- α-cristobalite SiO₂ cut along the (101) plane and hydroxylated to 4.9 Q³ Si–OH groups per nm², etch step (*O)3SiF + H2O(g) → (*O)2SiF(OH) + *OH (H2O breaking the Si-O back bond; biaxially strained by -4%), 1.50 nm² slab model: transition-state theory on rev-vdW-DF2//r2SCAN+rVV10 (remark: r2SCAN+rVV10 missed its lab check on barriers) log10 of the reaction rate per free site in s⁻¹ from the gas phase at 1 Torr and 25 °C -15.7, log10 of the reaction rate per free site in s⁻¹ from the gas phase at 1 Torr and 250 °C -8.2, log10 of the reaction rate per free site in s⁻¹ from the gas phase at 1 Torr and 600 °C -4.1, log10 of the rate constant in s⁻¹ for reaction from the adsorbed state at 25 °C -15.5, log10 of the rate constant in s⁻¹ for reaction from the adsorbed state at 250 °C -3.8, log10 of the rate constant in s⁻¹ for reaction from the adsorbed state at 600 °C 2.4
- Ge(111) capped by a monolayer of F, one on each topmost Ge, etch step Cl2(g) → Cl (on a further Ge) + Cl (on a further Ge), with the surface's Ge-Ge and Ge-Ge parted, and Ge-F formed (the first reaction of Cl2 near the Ge-Ge back bond of (*Ge)GeF3; once the site has reacted with 2 F2), A = 1.25 nm² per surface cell: transition-state theory on rev-vdW-DF2//r2SCAN+rVV10 (remark: r2SCAN+rVV10 missed its lab check on barriers; an adsorbed atom starts beneath the surface; another bond may react more easily) log10 of the reaction rate per free site (s⁻¹) from the gas at 1 Torr and 25 °C -6.4, log10 of the reaction rate per free site (s⁻¹) from the gas at 1 Torr and 250 °C -2.6, log10 of the reaction rate per free site (s⁻¹) from the gas at 1 Torr and 600 °C -0.5, log10 of the rate constant (s⁻¹) from the adsorbed state at 25 °C 1.5, log10 of the rate constant (s⁻¹) from the adsorbed state at 250 °C 6.2
- bare Si(111), with adatoms and rest atoms (2×2), etch step CF3I(g) → CF3 (on 1 Si) + I (on 1 Si) (CF3I breaking its C-I bond), 1.54 nm² cell: transition-state theory on HSE06-D3(BJ)//r2SCAN+rVV10 (remark: not checked against measurements) log10 of the reaction rate per free site (s⁻¹) from the gas at 1 Torr and 25 °C 4.2, log10 of the reaction rate per free site (s⁻¹) from the gas at 1 Torr and 250 °C 3.1, log10 of the reaction rate per free site (s⁻¹) from the gas at 1 Torr and 600 °C 2.8, log10 of the rate constant (s⁻¹) from the adsorbed state at 25 °C 6.4, log10 of the rate constant (s⁻¹) from the adsorbed state at 250 °C 9.1, log10 of the rate constant (s⁻¹) from the adsorbed state at 600 °C 10.6
- otherwise H-covered 3C-SiC(001)-2×1, reaction C2H2(g) → C2H2* (addition to dangling bonds; one C atom bonds to the bare site) at a bare Si atom, H* on an Si next to the site, 1.52 nm² cell: transition-state theory on RPBE//r2SCAN+rVV10 (remark: r2SCAN+rVV10 missed its lab check on barriers) log10 of the reaction rate per free site in s⁻¹ from the gas at 1 Torr and 1100 °C 2.7, log10 of the reaction rate per free site in s⁻¹ from the gas at 1 Torr and 1350 °C 3.0, log10 of the reaction rate per free site in s⁻¹ from the gas at 1 Torr and 1600 °C 3.2
- β-Si₃N₄(0001) with F and NH coverages of 6.0 and 6.0 nm⁻², respectively, ligand transfer F* + AlCl(CH3)2 → CH3* + AlFCl(CH3), which hands CH3 to a top Si atom (originally bonded to 3 N and 1 F), A = 1.50 nm² per surface cell: transition-state theory on RPBE//r2SCAN+rVV10 (remark: r2SCAN+rVV10 missed its lab check on barriers; a higher saddle may lie on the way) log10 of the reaction rate per free site (s⁻¹) from the gas at 1 Torr and 150 °C -27.5, log10 of the reaction rate per free site (s⁻¹) from the gas at 1 Torr and 250 °C -22.5, log10 of the reaction rate per free site (s⁻¹) from the gas at 1 Torr and 350 °C -19.0
- clean GaAs(110), etch step CH2F2(g) → CH2F (on 1 As) + F (on 1 Ga) (CH2F2 breaking its C-F bond), 1.35 nm² slab model: transition-state theory on RPBE//r2SCAN+rVV10 (remark: not checked against measurements) log10 of the reaction rate per free site in s⁻¹ from the gas phase at 1 Torr and 25 °C -19.3, log10 of the reaction rate per free site in s⁻¹ from the gas phase at 1 Torr and 250 °C -10.3, log10 of the reaction rate per free site in s⁻¹ from the gas phase at 1 Torr and 600 °C -5.2
- fluorinated (1̄11) surface of monoclinic ZrO₂ with 18.0 F atoms per nm², ligand transfer F* + Ga(CH3)3 → CH3* + GaF(CH3)2, which hands CH3 to a top Zr atom (originally bonded to 5 F and 3 O), A = 1.33 nm² per surface cell: transition-state theory on RPBE//r2SCAN+rVV10 (remark: r2SCAN+rVV10 missed its lab check on barriers; a lower path may exist; the starting site has a lower form; the surface is metastable, as it has a lower form) log10 of the reaction rate per free site (s⁻¹) from the gas at 1 Torr and 150 °C -15.2, log10 of the reaction rate per free site (s⁻¹) from the gas at 1 Torr and 250 °C -12.4, log10 of the reaction rate per free site (s⁻¹) from the gas at 1 Torr and 350 °C -10.5
- CuCl (110) surface, ligand transfer Cl* + Zn(CH3)2 → CH3* + ZnCl(CH3), which hands CH3 to a top Cu atom (originally bonded to 3 Cl), A = 1.60 nm² per surface cell: transition-state theory on r2SCAN+rVV10 (remark: this method missed its lab check on barriers; a lower path may exist; the products lie above the transition state; the whole slab distorted, so it may not be the real surface) log10 of the reaction rate per free site (s⁻¹) from the gas at 1 Torr and 150 °C 1.1, log10 of the reaction rate per free site (s⁻¹) from the gas at 1 Torr and 250 °C 1.1, log10 of the reaction rate per free site (s⁻¹) from the gas at 1 Torr and 350 °C 1.2, log10 of the rate constant (s⁻¹) from the adsorbed state at 150 °C 3.7, log10 of the rate constant (s⁻¹) from the adsorbed state at 250 °C 5.6, log10 of the rate constant (s⁻¹) from the adsorbed state at 350 °C 6.9
- otherwise clean GaN(101̄0) surface, reaction H2(g) + C2H5* → H* + C2H6(g) (exchange with a surface group; the molecule's H atom bonds to the surface group's C atom, and the rest of the molecule stays on the surface) at a surface Ga atom, H* on an N next to the site, 1.32 nm² cell: transition-state theory on rev-vdW-DF2//r2SCAN+rVV10 (remark: not checked against measurements) log10 of the reaction rate per free site in s⁻¹ from the gas at 1 Torr and 700 °C -2.2, log10 of the reaction rate per free site in s⁻¹ from the gas at 1 Torr and 900 °C -1.2, log10 of the reaction rate per free site in s⁻¹ from the gas at 1 Torr and 1100 °C -0.5
- TiN(111), with a full layer of NH in the places of the next N, reaction N-Ti(NEtMe)3* + NH3 → N-Ti(NH2)(NEtMe)2* + HNEtMe (co-reactant's ligand exchange; following N-H* + Ti(NEtMe)4 → N-Ti(NEtMe)3* + HNEtMe; the grafted Ti is bonded to one N of the surface), 0.93 nm² cell: transition-state theory on r2SCAN+rVV10 (remark: this method missed its lab check on barriers; a lower path may exist) log10 of the reaction rate per free site in s⁻¹ from the gas at 1 Torr and 100 °C -17.3, log10 of the reaction rate per free site in s⁻¹ from the gas at 1 Torr and 200 °C -13.2, log10 of the reaction rate per free site in s⁻¹ from the gas at 1 Torr and 300 °C -10.6, log10 of the reaction rate per free site in s⁻¹ from the gas at 1 Torr and 400 °C -8.7, log10 of the rate constant in s⁻¹ from the adsorbed state at 100 °C -12.2, log10 of the rate constant in s⁻¹ from the adsorbed state at 200 °C -7.3
- Si₀.₅Ge₀.₅(100), OH-terminated Si and H-terminated Ge in each dimer, on alternate sides of the row, etch step (*GeH)(*Si)2Si(OH) + HCl(g) → (*GeH)(*Si)SiCl(OH) + *SiH (HCl breaking the Si-Si back bond), one Si whose initial neighbour distances are O 1.66, Si 2.35, Si 2.37, Ge 2.47 Å, in a 1.22 nm² cell: transition-state theory on ωB97M-V//r2SCAN+rVV10 (remark: r2SCAN+rVV10 missed its lab check on barriers; a lower path may exist; one random arrangement of the alloy) log10 of the reaction rate per free site (s⁻¹) from the gas at 1 Torr and 25 °C -17.9, log10 of the reaction rate per free site (s⁻¹) from the gas at 1 Torr and 250 °C -9.0, log10 of the reaction rate per free site (s⁻¹) from the gas at 1 Torr and 600 °C -4.2, log10 of the rate constant (s⁻¹) from the adsorbed state at 25 °C -14.5, log10 of the rate constant (s⁻¹) from the adsorbed state at 250 °C -2.9, log10 of the rate constant (s⁻¹) from the adsorbed state at 600 °C 3.3
- H-covered InN(000-1), reaction SiH4(g) + H* → SiH3* + H2(g) (exchange with a surface group; the molecule's H atom bonds to the surface group's H atom, and the rest of the molecule stays on the surface) at a surface N atom, H on three top atoms in four, 1.30 nm² cell: transition-state theory on rev-vdW-DF2//r2SCAN+rVV10 (remark: not checked against measurements) log10 of the reaction rate per free site in s⁻¹ from the gas at 1 Torr and 400 °C 1.4, log10 of the reaction rate per free site in s⁻¹ from the gas at 1 Torr and 550 °C 1.7, log10 of the reaction rate per free site in s⁻¹ from the gas at 1 Torr and 700 °C 1.9, log10 of the rate constant in s⁻¹ from the adsorbed state at 400 °C 9.4, log10 of the rate constant in s⁻¹ from the adsorbed state at 550 °C 10.1, log10 of the rate constant in s⁻¹ from the adsorbed state at 700 °C 10.7